Simulation summary

DFT (r2SCAN) run on hexagonal NiZn2 (P-62m) finished: shear modulus = 43 GPa, Young's modulus = 118 GPa